Calculated properties

Calculations on the (010) surface of CdZn2SSe2 (space group Cm) (6.1 Å film) with GGA-PBE yield a surface energy γ of 0.33 J/m2.
Calculations on a (100)-oriented surface of monoclinic Ga6P5As (space group #5) (17.6 Å thick film) with GGA-PBE yield a surface energy γ of 0.74 J/m2.
Calculations on the (001) surface of karrooite (MgTi2O5) (space group Cmcm) (10.0 Å film) with MACE-MPA-0 (machine-learned potential) yield a surface energy γ of 1.11 J/m2.
Calculations on a (010)-oriented surface of monoclinic ZrHfO4 (space group #11) (3.4 Å thick film) with PET-MAD-S 1.6+D3(BJ) (machine-learned potential) yield a surface energy γ of 1.35 J/m2.
Calculations on a (100)-oriented surface of tetragonal LaAuAl3 (space group #107) (6.5 Å thick film) with GGA-PBE (remark: doubtful: it includes the strain energy of another functional's geometry) yield a surface energy γ of 1.21 J/m2.
Calculations on the (100) surface of NiPb3P4 (space group I-42m) (5.9 Å film) with MACE-MPA-0 (machine-learned potential) yield a surface energy γ of 0.07 J/m2.
Calculations on a (001)-oriented surface of perovskite CaSnO3 (11.2 Å thick film) with GGA-PBE yield a surface energy γ of 1.12 J/m2.
Calculations on a (11-20)-oriented surface of delafossite PtCoO2 (8.4 Å thick film) with GGA-PBEsol yield a surface energy γ of 1.91 J/m2.
Calculations on a (11-20)-oriented surface of rhombohedral NiFe (space group #166) (7.4 Å thick film) with PET-OMat-S (machine-learned potential) yield a surface energy γ of 2.34 J/m2.
With GGA-PBEsol, we obtain for a (100)-oriented surface of tetragonal ZrSiTe (space group #129) (3.7 Å thick film) a surface energy γ of 1.11 J/m2.
Calculations on a (010)-oriented surface of orthorhombic Sb2Te3 (space group #71) (6.3 Å thick film) with PET-MAD-S 1.6 (machine-learned potential) yield a surface energy γ of 0.19 J/m2.
With PET-OMat-S (machine-learned potential), we obtain for a (010)-oriented surface of orthorhombic Ta2W3 (space group #69) (9.1 Å thick film) a surface energy γ of 2.85 J/m2.
Calculations on a (10-10)-oriented surface of hexagonal ZrN (space group #194) (8.2 Å thick film) with PET-MAD-S 1.6 (machine-learned potential) yield a surface energy γ of 1.78 J/m2.
With LDA, we obtain for a (010)-oriented surface of orthorhombic Pd2Pt4Ge3 (space group #38) (5.8 Å thick film) a surface energy γ of 1.77 J/m2.
With revTPSS, we obtain for the (11-20) surface of Sn3SiGeC3 (space group R3m) (3.6 Å film) (remark: doubtful: it includes the strain energy of another functional's geometry) a surface energy γ of 0.56 J/m2.
Calculations on a (11-20)-oriented surface of rhombohedral Zn5SSe2Te2 (space group #160) (8.1 Å thick film) with SevenNet-0+D3(BJ) (machine-learned potential) yield a surface energy γ of 0.46 J/m2.
Calculations on a (010)-oriented surface of orthorhombic VCrAs2 (space group #26) (18.5 Å thick film) with WC (remark: doubtful: it includes the strain energy of another functional's geometry) yield a surface energy γ of 2.30 J/m2.
Calculations on a (100)-oriented surface of orthorhombic GaAlO3 (space group #31) (6.1 Å thick film) with GGA-PBEsol (remark: doubtful: the cells may differ in a second way, such as a distortion that only some of them made, so their differences needn't come from the stated change) yield a surface energy γ of 0.92 J/m2.
Calculations on the (101) surface of Ir2ZnB2 (space group I4/mmm) (5.8 Å film) with GGA-PBEsol yield a surface energy γ of 2.45 J/m2.
With PET-OMAD-S (machine-learned potential), we obtain for a (001)-oriented surface of β-MoGe2 (space group #139) (4.1 Å thick film) a surface energy γ of 1.63 J/m2.
With r2SCAN+rVV10, we obtain for a (001)-oriented surface of C49 TiSi2 (3.6 Å thick film) (remark: doubtful: it includes the strain energy of another functional's geometry) a surface energy γ of 1.98 J/m2.
Calculations on a (010)-oriented surface of orthorhombic Hf2TiCN2 (space group #44) (9.0 Å thick film) with SevenNet-l3i5 (machine-learned potential) yield a surface energy γ of 1.52 J/m2.
Calculations on a (010)-oriented surface of orthorhombic In2AuSb3 (space group #44) (20.9 Å thick film) with GGA-PBE (remark: doubtful: it includes the strain energy of another functional's geometry) yield a surface energy γ of 0.36 J/m2.
Calculations on a (001)-oriented surface of fcc Pd (5.9 Å thick film) with GGA-PBEsol yield a surface energy γ of 1.93 J/m2. Experimentally, Pd (fcc, Fm-3m) has a mean surface energy of 2.1 J/m².